Computed values

Hf2NiIr (Fm-3m) by r2SCAN+rVV10 (remark: doubtful) → mean carrier speed at the Fermi energy 4.597 10⁵ m/s